DFT results

DD-r2SCANH run on Au1 Cu1 O4 Rb2 (#38) finished: calculated Eg^dir = 4.435 eV